First-principles data

Formula, Space group, Theory, Lattice parameter along the a axis [Å], Length of lattice vector c [Å], Crystallographic density Dx [g/cm^3], ⟨dNN⟩ [Å], Closest atom–atom distance [Å]
CoFeNi, "I4mm, No. 107", PBEsol, 2.454, 10.62, 9.009, 2.449, 2.447